Calculated properties

wurtzite GaN [P6_3mc], Ga-on-N antisite, charge -1, spin 1/2, about Cs symmetry, nucleus: N with 4 Ga at 1.91 to 1.98 Å, 3.27 Å from the atom with the most spin / HSE06 hybrid DFT / net p spin on the atom (in its PAW sphere): 0.018 electrons